DFT results

(110)-oriented tetragonal CoPtNi3 surface (I4mm, tetragonal), 5.5 Å thick by DFT-r2SCAN -> E_vac − EF 5.02 eV
(10-10)-oriented hexagonal Pd3Ni3Ge2Si surface (P-62m, hexagonal), 16.1 Å thick by DFT-r2SCAN -> E_vac − EF 4.66 eV
(001)-oriented monoclinic Mg4Co surface (C2/c, monoclinic), 3.9 Å thick by DFT-r2SCAN (remark: doubtful) -> E_vac − EF 3.45 eV
(010)-oriented orthorhombic Pt5NiGe3 surface (Amm2, orthorhombic), 11.5 Å thick by DFT-HSE06 -> E_vac − EF 5.02 eV